First-principles data

transition-state theory on HSE06-D3(BJ)//r2SCAN+rVV10 predicts that the reaction MoO2Br* + H2 → MoHO2* + HBr on amorphous Si3N4 surface with 4.3 NH2 and 4.3 NH groups per nm² after MoO2Br2 reacts with N-H* to form N-MoO2Br* and release HBr (cell footprint 1.16 nm², gas pressure set to 10 Pa) (remark: not checked against measurements; its edge-sharing tetrahedra may be unusually reactive; one patch of a glass that a learned potential made; the adsorbed by-product has given its proton to another atom; the precursor's own reaction is doubtful; the slab has a lower form) has a lg(k_rev/s⁻¹), T = 250 °C of 7.1, an Arrhenius activation energy for desorption of the gaseous product at 250 °C of 0.81 eV and a log10(k_des/s⁻¹) of the gaseous product at 250 °C of 7.7.